Simulation summary

compound	method	result
Cu(100) slab with a single Ni-for-Cu substitution at 3.6 Å depth	rev-vdW-DF2	height of Ni above the clean surface's top atoms -3.57 Å; displacement of Ni from the lattice site 0.01 Å; distance from Ni to the nearest Cu 2.53 Å; Bader charge of Ni -0.08 e; largest displacement of a host atom 0.02 Å
Ni in place of one Al atom 5.4 Å below the Al-terminated Al3Ti(110) surface	rev-vdW-DF2	height of Ni above the clean surface's top atoms -5.40 Å; displacement of Ni from the lattice site 0.05 Å; distance from Ni to the nearest Al 2.59 Å; distance from Ni to the nearest Ti 2.84 Å; Bader charge of Ni -1.26 e; largest displacement of a host atom 0.16 Å
one Ni atom replacing one Al atom 4.7 Å under the Al-terminated (001) face of theta-phase CuAl2	rev-vdW-DF2	height of Ni above the clean surface's top atoms -4.64 Å; displacement of Ni from the lattice site 0.13 Å; distance from Ni to the nearest Al 2.47 Å; distance from Ni to the nearest Cu 2.62 Å; Bader charge of Ni -0.68 e; largest displacement of a host atom 0.22 Å